compound & symmetry & case & measured & functional & theoretical smallest direct gap [eV] \\
\hline
rock salt lead(II) telluride & - & - & smallest direct gap = 0.32 eV (rocksalt, 300 K) & GW (G0W0@LDA) & 1.081 \\
lithium calcium silicate (Li₂CaSiO₄) & No. 121 & at 10 GPa & - & GW (G0W0@PBE) & 9.021 \\
BeTeO₄ & No. 82 & - & - & r²SCAN & 3.769 \\
Sr2HfZrO6 & I4/m & +1.6% biaxial strain in the (001) plane, other dimensions held & - & HSE & 5.430 \\
PbB₂SiO₆ & No. 148 & - & - & HSE06@PBE & 6.127 \\
Li₂ClF & No. 123 & - & - & LDA & 6.104 \\
Zr₃GeO₈ & No. 71 & +2% uniaxial strain along [010] & - & GW (G0W0@PBE) & 3.447 \\
tungsten molybdenum oxide WMoO₆ & No. 99 & +1.6% uniaxial strain along [100] & - & GGA-PBE & 0.192 \\
strontium titanium tin oxide Sr₂TiSnO₆ & No. 123 & - & - & HSE & 3.798 \\
B5P3As2 & R3m & +3% biaxial strain in the (0001) plane, other dimensions held & - & SCAN & 2.758 \\
AlBNAs & No. 160 & on the lattice of GaBNAs & - & GGA-PBEsol & 0.500 \\
Zn₃Mg₃SSe₅ & No. 8 & +0.75% biaxial strain in the (001) plane & - & HSE06@PBE & 2.633 \\
actinium trichloride (AcCl₃) & No. 176 & - & - & r²SCAN & 5.660 \\
Ga₄TeSe₃ & No. 164 & +6.75% shear strain between [11-20] and [0001] & - & HSE06@PBE & 1.278 \\
K2NiF4-type ZrSr₂O₄ & - & -3% biaxial strain in the (001) plane & - & HSE06@PBE & 5.596 \\
AsSbSe3 & - & sheet & - & HSE & 1.308 \\